Computed values

| Crystal | Space group | System | Theory | Remark | Result |
|---|---|---|---|---|---|
| GeSi5N8 | I-4 | (100) in-plane biaxial strain of +3% | GFN1-xTB (tight binding) | doubtful | hole mass (harmonic mean over directions) 2.393 m_e |
| Ge4SSe2Te | Pm | uniaxial strain ε = -2.25% along [010] | GLLB-SC | - | hole mass (harmonic mean over directions) 0.365 m_e |
| W2Mo2SSe7 | Pm | +1.5% biaxial strain in the (001) plane | r2SCAN+rVV10 | - | hole mass (harmonic mean over directions) 0.782 m_e |
| FeOCl-type zirconium nitride chloride | - | - | LDA (VWN) | doubtful | hole mass (harmonic mean over directions) 0.656 m_e |
| GeHf2O6 | C222 | - | DFT (PBE) | doubtful | hole mass (harmonic mean over directions) 2.877 m_e |
| orthorhombic tridymite (silica) | C222_1 | uniaxial strain ε = +1.5% along [010] | GLLB-SC | doubtful | hole mass (harmonic mean over directions) 2.985 m_e |
| WMo3S4Te4 | Pm | (001) in-plane biaxial strain of -1.5% | rev-vdW-DF2 | - | hole mass (harmonic mean over directions) 2.080 m_e; energy relative to the unstrained cell 6.520 meV/atom; mean in-plane stress, positive in tension -3.148 GPa |
| HfTiN2O | Cm | +2.25% shear strain between [100] and [010] | DFT (PBE) | doubtful: the cells may differ in a second way, such as a distortion that only some of them made, so their differences needn't come from the stated change | hole mass (harmonic mean over directions) 0.894 m_e |
| K2SrH2Br2 | P4/mmm | - | PBE+D3(BJ) | - | hole mass (harmonic mean over directions) 1.195 m_e |
| Al3P2As | Cm | - | DFT (PBEsol) | - | hole mass (harmonic mean over directions) 0.411 m_e |
| Mg8SSe4Te3 | P3m1 | - | DFT (PBE) | - | hole mass (harmonic mean over directions) 0.551 m_e |
| PbSrHf2O6 | I-42m | - | revPBE | doubtful | hole mass (harmonic mean over directions) 1.971 m_e |
| SnSi5Ge6 | Pm | -1.6% uniaxial strain along [100] | DFT (PBE) | doubtful: the gap is so narrow that the bands may be inverted | hole mass (harmonic mean over directions) 0.121 m_e |
| GeSiO4 | P2_1 | - | GLLB-SC | doubtful | hole mass (harmonic mean over directions) 4.469 m_e |
| TiGeO4 | R-3m | - | DFT (PBEsol) | doubtful | hole mass (harmonic mean over directions) 1.984 m_e |
| PbZnTe2 | P3m1 | - | r2SCAN+rVV10 | - | hole mass (harmonic mean over directions) 0.376 m_e |
| α-sodium hydroxide | Cmcm | - | PBEsol+D3(BJ) | - | hole mass (harmonic mean over directions) 1.308 m_e |
| KLaZr2O6 | I-42m | - | DFT (LDA) | - | hole mass (harmonic mean over directions) 1.247 m_e |
| anti-K2NiF4-type Sr4Sb2O | - | - | DFT (PBEsol) | - | hole mass (harmonic mean over directions) 0.260 m_e |
| MgCl2 (magnesium chloride) | P4_2/mnm | +2% equibiaxial strain in (001), other strain components zero | DFT (PBE) | - | hole mass (harmonic mean over directions) 1.711 m_e; energy relative to the unstrained cell 3.772 meV/atom; mean in-plane stress, positive in tension 1.300 GPa |
| Sn2Pb2SSe3 | Pm | P = 2 GPa | SCAN | - | hole mass (harmonic mean over directions) 0.203 m_e |
| natroxalate (NaCO2) | - | uniaxial strain ∥ [010]: +1%, transverse dimensions constant | GLLB-SC | doubtful: the differences between the cells may be largely numerical noise or rounding | hole mass (harmonic mean over directions) 3.107 m_e |
| MgZn3S2Se2 | P3m1 | uniaxial strain ∥ [1-100]: +3%, transverse dimensions constant | optB88-vdW | - | hole mass (harmonic mean over directions) 0.438 m_e |
| H2HfWO6 | R-3 | - | DFT (PBE) | - | hole mass (harmonic mean over directions) 0.813 m_e |